Within PBEsol (partly with r2SCAN force constants) + T-matrix and Boltzmann transport, a phosphorus-on-indium substitution (P(In)) in indium gallium zinc oxide [R3m] (ordered host, defect charge +2, carrier scattering of phonons omitted, direction-averaged) (remark: the same calculation in r2SCAN missed its lab check on dopants that give free carriers; the defect's scattering is probably a little low; the real, disordered material conducts heat much less well) is found to have a lattice thermal conductivity κ_L (300 K, 1e17 defects/cm³) of 23.2 W m-1 K-1, a κ_ph (T = 300 K, n_def = 1 × 10¹⁸ cm⁻³) of 23.1 W m-1 K-1, a κ_ph (T = 300 K, n_def = 1 × 10¹⁹ cm⁻³) of 22.5 W m-1 K-1, a κ_latt(300 K) at a defect concentration of 1×10²⁰ cm⁻³ of 18.9 W m-1 K-1 and a phonon thermal conductivity at 300 K and a defect density of 1 × 10²¹ cm⁻³ of 10.8 W m-1 K-1.

Within ωB97X-D3(BJ), gaseous Si(CF3)⁻ (triplet, anion of: (trifluoromethyl)silicon) is found to have a silicon–carbon distance of 1.997 Å.

The reaction Si-O + H2 → Si-H + H-O of one molecule with one Si-O bond in amorphous SiOCN with 11 at.% H (Si40O40N18C10H14 model) (at the product geometry following scission of a representative 1.62 Å bond in a 120° Si–O–Si linkage, attacked Si originally attached to 3 O and 1 N, leaving-group O to 2 Si) was studied in r2SCAN+rVV10 (remark: the glass is a bond-switching model; the attacked bond doesn't fully break), where its QTAIM charge of the attacked Si center equals 3.13 e, its partial charge (Bader) on the leaving O equals -1.52 e, its net Bader charge on the reacting molecule's attacking H equals -0.69 e and its net Bader charge on the transferring H equals 0.67 e.

a free-standing (111) slab of polar orthorhombic (Pca21) HfO2 with 5 cation layers (polar axis: c, adsorbed NH3: 1 per face, cell area: 45 Å²) was studied in r2SCAN+rVV10 (remark: not checked against measurements), where its cation layer 1 effective coordination number (layers numbered from the +P face) equals 5.8, its cation layer 2 effective coordination number (layers numbered from the +P face) equals 6.7, its cation layer 3 effective coordination number (layers numbered from the +P face) equals 6.6, its cation layer 4 effective coordination number (layers numbered from the +P face) equals 6.6 and its cation layer 5 effective coordination number (layers numbered from the +P face) equals 6.0.

Zr-doped monoclinic HfO2 (P21/c, 25% of cation sites) with the dopants successively filling adjacent cation planes perpendicular to the a axis of the polar phase (fully relaxed Hf24Zr8O64 supercell) was studied in DFT-PBEsol (remark: not checked against measurements), where its relative energy with respect to the ferroelectric Pca2_1 phase equals -58.5 meV per formula unit.

Within r2SCAN+rVV10, BuPO3H2 adsorbed on 4H-SiC(0001), with one OH on each top Si atom (molecular adsorption, coverage 0.56 nm⁻²) (remark: not checked against measurements; an idealized termination) is found to have an energy of adsorption, negative when adsorption is favorable of -1.08 eV.

Within HSE06 ΔSCF on r2SCAN geometries, a vacancy of O in alpha-SnO [P4/nmm] (charge +2, atom: Sn with 3 O at 2.12 to 2.18 Å, 2.4 Å from the defect) (remark: such values missed their lab check, which had only other elements) is found to have a Sn 3d core-electron binding energy shift (ΔCEBE) relative to the pristine lattice of 0.42 eV.

cyclopentadienyl adsorbates on the Ni/Si-terminated NiSi(111) surface (surface cell area 1.54 nm²) was studied in optB88-vdW//rev-vdW-DF2 (remark: not checked against measurements; the surface itself rearranges; lies above a mixture of thinner and denser layers in rev-vdW-DF2), where its mean reaction energy per adsorbate for forming the adlayer from CH4(g) and H2(g), at 3.2 nm⁻² equals 4.82 eV.

Within RPBE-D3//r2SCAN+rVV10, NH3 adsorbed on GaN(0001), with three F for every four top Ga atoms (coverage 0.95 per nm², intact) (remark: not checked against measurements; the slab has an unscreened polarization field; a bond of the surface opens) is found to have an energy of adsorption, negative when adsorption is favorable of -2.39 eV.

Within LAK on r2SCAN geometries, GaAs (F-43m) with Ge on 6.25% of the Ga sites (1.4×10²¹ cm⁻³) (periodic array of neutral dopants, at the undoped r2SCAN lattice, no spin-orbit coupling) (remark: not checked against measurements) is found to have a ΔE_V on doping (host-core aligned) of -0.064 eV, a valence-band-edge spectral weight after doping of 99 %, a Ge contribution to the valence band maximum of 1.2 %, a doping-induced conduction band edge shift (aligned at the host cores) of -0.299 eV, a spectral weight P_Km(k) of the conduction band edge state of 82 % and a proportion of the CBM wavefunction residing on Ge of 10 %.

Within r2SCAN+rVV10, the removal of one surface atom as TiF4(g) on clean rutile TiO2(110) surface after O → 2 F exchange at 7.8 O sites per nm² (1.15 nm² surface cell) (remark: not checked against measurements; a rebuilt layer, which a real surface needn't reach; an upper bound; sensitive to the slab's thickness) is found to have a minimum removal energy over the sites sampled, any ligands coming from the surface of 4.04 eV.

HNMe2 adsorbed on a free monolayer of WSe2 (molecular adsorption, coverage 0.66 nm⁻²) was studied in r2SCAN+rVV10 in VASP (remark: not checked against measurements), where its energy of adsorption, negative when adsorption is favorable equals -0.37 eV.

a two-atom system of uncharged Lu and Bi in free space (energies in the center-of-mass system, collision at zero impact parameter, lowest state found) was studied in scalar-relativistic LDA (remark: not checked against measurements; lacks spin-orbit coupling, which matters here), where its minimum interatomic separation R_min in a collision at 1 eV equals 2.063 Å, its minimum interatomic separation R_min in a collision at 3 eV equals 1.980 Å, its minimum interatomic separation R_min in a collision at 10 eV equals 1.804 Å, its minimum interatomic separation R_min in a collision at 30 eV equals 1.571 Å and its minimum interatomic separation R_min in a collision at 100 eV equals 1.285 Å.

Within HSE06 ΔSCF, a Zn atom (bonded to 3 O at 1.87 to 2.06 Å and 1 N at 1.94 Å; bonded to the added N; 1.3 Å into the amorphous In3GaZn2O8 from the interface) at N on O's site with added H (charge +2; 1.6 Å into the amorphous In3GaZn2O8 from the interface) in a stack of amorphous In3GaZn2O8 with an amorphous HfO2 overlayer (remark: atoms' shifts narrowly missed their lab check; one small model of the interface; includes a wider rearrangement of the stack; a lower structure may be missing) is found to have a Zn 2p chemical shift from the average binding energy in the bulk-like region of the amorphous In3GaZn2O8 in the absence of the defect of -0.15 eV.

Within RPBE//rev-vdW-DF2, CH3C(CH2)CH2/TiN(100) with mixed N/Ti termination (remark: the same calculation in rev-vdW-DF2 missed its lab check) is found to have a formation energy referenced to gas-phase CH4 and H2 of 4.24 eV.

Within DFT-PBEsol, wurtzite-structure GaN with 16.7% of its cation sites occupied by Sc ((0001) film, in-plane biaxial strain +1%, a single quasi-random Ga40Sc8N48 configuration) (remark: not checked against measurements) is found to have a static dielectric constant perpendicular to c at fixed strain of 10.97 and a static dielectric tensor component ε_33 at fixed strain of 12.78.

Within transition-state theory on optB88-vdW//r2SCAN+rVV10, the reaction Hf(NEtMe)4 → C12H31HfN4* + H* (by C-H scission; Hf(NEtMe)4 = tetrakis(ethylmethylamido)hafnium) at a full inhibitor layer of trimethoxy(propyl)silane (bound by Si(nPr)(OMe)3 → SiC6H15O3* + ½ H2; 1.9 per nm²), less one molecule per cell, on Ru (0001), bare (at a gas pressure of 10 Pa, in a 1.57 nm² simulation cell) (remark: not checked against measurements; assumes that the H is carried off; with estimated vibrations) is found to have a log10 of the net turnover frequency in s⁻¹ at 150 °C, neglecting competing reactions of 0.0, a log10 of the net turnover frequency in s⁻¹ at 250 °C, neglecting competing reactions of 1.2 and a log10 of the net turnover frequency in s⁻¹ at 350 °C, neglecting competing reactions of -0.1.

The reaction MoCp2H2 → MoH(C5H5)2* + H* (MoCp2H2 = bis(cyclopentadienyl)dihydridomolybdenum) at a full inhibitor layer of acetic acid (bound by AcOH → C2H3O2* + ½ H2; 7.4 per nm²) on W (110), bare (at a gas pressure of 10 Pa, in a 1.48 nm² simulation cell) was studied in transition-state theory on optB88-vdW//r2SCAN+rVV10 (remark: not checked against measurements; from a constrained structure, not a true saddle; the final products' energy is unknown; the inhibitors move aside, over an unknown barrier; with estimated vibrations), where its log10 of the net turnover frequency in s⁻¹ at 150 °C, neglecting competing reactions equals -57.6, its log10 of the net turnover frequency in s⁻¹ at 250 °C, neglecting competing reactions equals -46.8 and its log10 of the net turnover frequency in s⁻¹ at 350 °C, neglecting competing reactions equals -39.4.

Within PBEsol on HSE06 geometries, the nitrogen–zinc complex (N(Si)–Zn(Si)) in silicon (q = 0, S = 1/2, approximate Cs symmetry) is found to have a summed spin population Σρ(N) of 0.01 electrons, a summed spin population Σρ(Si) of 0.91 electrons and a summed spin population Σρ(Zn) of 0.08 electrons.

the reactant complex of the gas-phase ligand exchange Al(CH3CH(CH3)O)(CH3)2 + Zn(C2H5)2 → Al(C2H5)(CH3)2 + Zn(CH3CH(CH3)O)(C2H5) (spin-zero state) was studied in ωB97X-D3(BJ), where its S_rel (298 K, 1 bar, separated reactants as zero) equals -211.3 J/(mol K), its r(Al–C) for the extra bond linking the two reactants equals 2.68 Å, its bond order (Mayer) of the additional Al···C bonding interaction between the reactants equals 0.19 and its sum of Hirshfeld atomic charges Σq over the fragment from reactant 1 equals 0.03 e.

The reaction Zr* + 4 F* + Hhfac(g) → Zr vacancy + ZrF3(hfac)(g) + HF(g) at a top Zr atom (originally bonded to already come out onto the surface, 6.4 Å from its site, and has 6 F) on fluorinated (-111) surface of monoclinic ZrO2 with 18.0 F atoms per nm² (with surface reconstruction, 1.33 nm² surface cell) was studied in rev-vdW-DF2//r2SCAN+rVV10 (remark: r2SCAN+rVV10 missed its lab check on which materials etch; the surface has many rebuilt forms, and lower ones may exist; the surface is metastable, as it has a lower form), where its overall reaction energy per removed atom equals 2.03 eV.

The band of the bend of OH bonded to Si (mixed with the rock of CH3 bonded to N; the higher in wavenumber of 2 such; one mode per cell) at the reacting site after the step O-H* + SiMe3(NMe2) → O-SiMe2(NMe2)* + CH4 on amorphous SiO2 with 4.1 OH per nm² (1.5 nm² cell) was studied in r2SCAN+rVV10 (remark: not checked against measurements; one small patch, and a learned potential made the glass; noisy force constants; the product may have lower forms), where its IR band intensity per simulation cell (electric field along the surface normal) equals 17 km/mol.

Within r2SCAN-D4//ωB97X-D3(BJ), the reactant complex of the gas-phase oxidative addition Rh(EtCp) + SiH2Cl2 → Rh(SiH2Cl)(EtCp)Cl (triplet) (remark: not checked against measurements) is found to have an enthalpy relative to the separated reactants at 298 K of -179.5 kJ/mol.

Within r2SCAN ΔSCF, a Ga atom (neighbours O at 1.83, 1.84 and 1.84 Å; H at 1.65 Å; nearest metal Zn at 2.88 Å; 1.65 Å from the defect) at an O vacancy holding one H (charge -1; as H on metal; the missing O was bonded to 1 Ga and 2 Zn; nearest metals Ga at 1.9 Å, Zn at 2.0 Å, Zn at 2.5 Å, Zn at 3.5 Å and Zn at 3.6 Å) in amorphous In-Ga-Zn oxide (In:Ga:Zn = 1:1:4) (remark: not checked against measurements; a learned potential made the glass; metals trap two of the electrons, and in HSE06 such forms are almost never as stable as charge +1; includes a lasting rearrangement of the glass; without the cell's charged background, about 0.2 eV higher per unit of positive charge) is found to have a gallium 2p core-level binding energy minus its mean value in the film without defects of 0.16 eV.